compound & space group & case & theory & remark & result \\
\hline
Bi$_8$Se$_3$ & R$\bar{3}$m & (10$\bar{1}$1)-oriented surface, outermost layer Se, subsurface Bi, Bi and Bi & r²SCAN+rVV10 & - & half the trace of the surface stress tensor (tensile positive) 0.8 N/m \\
TiTe$_5$ & Cm & - & r²SCAN+rVV10 & - & layer thickness z$_{max}$ − z$_{min}$ from atomic coordinates 3.86 Å; interlayer distance in the bulk crystal 6.91 Å; closest interlayer contact distance 3.98 Å \\
Ba$_2$Pd$_2$Ga$_3$ & C2/m & (001)-oriented surface, outermost layer half a plane of Ga, subsurface Pd & r2SCAN & - & shift of the outer Ga atoms toward the vacuum, relative to the slab midplane -0.35 Å \\
Sc$_2$Te & Pnma & isolated Ni solute atom & r2SCAN & it replaces Te & solution energy E$_{sol}$ at solute saturation 0.13 eV; ΔV on adding the solute -6.9 Å³ per solute atom \\
Ta5Mn & P4/mmm & (110) surface, ending in Ta5Mn over Ta5Mn & r2SCAN & - & shift of the outer Mn atoms toward the vacuum, relative to the slab midplane -0.30 Å \\
Ba2GeSb4S10 & P42/mbc & Fe on Sb's site, site 8h at 0.04 0.84 0 & r²SCAN+rVV10 with HSE06 band edges & - & unpaired-spin count for q = +1 4; unpaired-spin count for q = 0 5; unpaired-spin count for q = -1 4; unpaired-spin count for q = -3 4 \\
Ni$_2$Sc$_2$O$_7$ & Fd$\bar{3}$m & scandium-on-nickel antisite defect & r²SCAN with HSE06 band edges & further charges may be stable & ε(−/0) − E$_v$ 0.28 eV; E$_c$ − ε(−/0) 1.72 eV \\
Ni$_3$Sn$_4$ & C2/m & (100)-oriented surface, outermost layer half a plane of Sn, subsurface Ni & r2SCAN & - & workfunction 4.43 eV \\